First-principles data

Calculations on CuFeO2 (Pna21) (transition: Néel) with r2SCAN fit to orders yield a Curie–Weiss temperature Θ_CW from exchange parameters fitted to magnetic orderings of -1219 K, a magnon bandwidth from energy mapping of 125 meV and a magnon velocity from energy mapping of 36.4 km s⁻¹.
Calculations on CsMoCl4 (P4/mmm) (transition: Néel) with r2SCAN+U+rVV10 fit to orders yield a Curie–Weiss temperature Θ_CW from exchange parameters fitted to magnetic orderings of -333 K, a magnon bandwidth from energy mapping of 55 meV and a magnon velocity from energy mapping of 28.6 km s⁻¹.
With r2SCAN fit to orders, we obtain for monoclinic RaNiMn2O6 (Cm, No. 8) (transition: Curie) a Curie–Weiss temperature Θ_CW from exchange parameters fitted to magnetic orderings of -96 K.
With r2SCAN+U fit to orders, we obtain for NaNiBO3 (P213) (transition: Néel) a Curie–Weiss temperature Θ_CW from exchange parameters fitted to magnetic orderings of -270 K.
Calculations on hexagonal cesium vanadium trichloride (P6_3/mmc, No. 194) (transition: Néel) with r2SCAN+U+rVV10 fit to orders yield a Curie–Weiss temperature Θ_CW from exchange parameters fitted to magnetic orderings of -541 K, a magnon bandwidth from energy mapping of 85 meV and a magnon velocity from energy mapping of 38.5 km s⁻¹.
Calculations on triclinic CoCrF6 (P-1, No. 2) (transition: Curie) with r2SCAN+U fit to orders yield a Curie–Weiss temperature Θ_CW from exchange parameters fitted to magnetic orderings of -323 K, a magnon bandwidth from energy mapping of 51 meV and a spin-wave stiffness D from energy mapping of 529 meV Å².
With r2SCAN fit to orders, we obtain for monoclinic Gd2LuAlS6 (P2_1/c, No. 14) (transition: Néel) a Curie–Weiss temperature Θ_CW from exchange parameters fitted to magnetic orderings of -1 K, a magnon bandwidth from energy mapping of 0.000 meV and a magnon velocity from energy mapping of 0.1 km s⁻¹.
Calculations on Fe3VO6 (R-3) (transition: Curie) with r2SCAN+U fit to orders yield a Curie–Weiss temperature Θ_CW from exchange parameters fitted to magnetic orderings of -845 K, a magnon bandwidth from energy mapping of 219 meV and a spin-wave stiffness D from energy mapping of 1131 meV Å².
Calculations on Mn5O8 (C2/m) (transition: Néel) with r2SCAN+U fit to orders yield a Curie–Weiss temperature Θ_CW from exchange parameters fitted to magnetic orderings of 89 K.
With r2SCAN fit to orders, we obtain for tetragonal chromium(II) oxide (P4_2/mmc, No. 131) (transition: Néel) a Curie–Weiss temperature Θ_CW from exchange parameters fitted to magnetic orderings of -1281 K and a magnon bandwidth from energy mapping of 189 meV.
Calculations on orthorhombic LiFeF4 (Cmmm, No. 65) (transition: Néel) with r2SCAN+U fit to orders yield a Curie–Weiss temperature Θ_CW from exchange parameters fitted to magnetic orderings of -27 K.
Calculations on double perovskite Ba2CoMoO6 (transition: Néel) with r2SCAN+U fit to orders yield a Curie–Weiss temperature Θ_CW from exchange parameters fitted to magnetic orderings of -39 K and a magnon bandwidth from energy mapping of 6 meV.
With r2SCAN+U fit to orders, we obtain for monoclinic Fe2AuF3 (C2, No. 5) (transition: Néel) a Curie–Weiss temperature Θ_CW from exchange parameters fitted to magnetic orderings of -53 K.
With r2SCAN+rVV10 fit to orders, we obtain for cubic Rb2CuFeCl6 (Fm-3m, No. 225) (transition: Néel) a Curie–Weiss temperature Θ_CW from exchange parameters fitted to magnetic orderings of -391 K, a magnon bandwidth from energy mapping of 28 meV and a magnon velocity from energy mapping of 21.0 km s⁻¹.